{"formula": "triclinic Al2Si2O9H4", "sg": "P1, No. 1", "xc": "r2SCAN+rVV10", "lowest Γ-point optical vibrational wavenumber [cm-1]": 126, "highest phonon frequency at Γ with the non-analytical term correction [cm-1]": 3838}
{"formula": "orthorhombic C4H6O3N2", "sg": "P212121, No. 19", "xc": "r2SCAN+D4", "lowest Γ-point optical vibrational wavenumber [cm-1]": 53, "highest phonon frequency at Γ with the non-analytical term correction [cm-1]": 3208}